Simulation summary

* Si(001)-(2×1) slab with the remaining surface sites passivated by hydrogen, band of the Ge-H stretch of GeH2 bonded to two Si (the higher in wavenumber of 2 such; one mode per cell) at the reacting site before the step Cl* + H* → HCl(g) (with one atom from each of two neighbouring top atoms that aren't dimerised (GeH-Cl and GeH-H); each site atom also has an outer H), 2.4 nm² cell: GGA-PBEsol (remark: not checked against measurements) infrared intensity per cell for polarization perpendicular to the surface 0.8 km/mol
* amorphous InGaZnO4 with 6.9 OH per nm², band of the antisymmetric deformation of CH3 bonded to C (6 modes per cell) at the reacting site before the step O-H* + O-SiH2(NHtBu)* → (O)2SiH2* + tBuNH2 (earlier: SiH2(NHtBu)2 binds at O-H and loses NHtBu as tBuNH2), 1.2 nm² cell: rev-vdW-DF2 (remark: not checked against measurements; one small patch, and a learned potential made the glass) infrared intensity per cell for polarization perpendicular to the surface 11 km/mol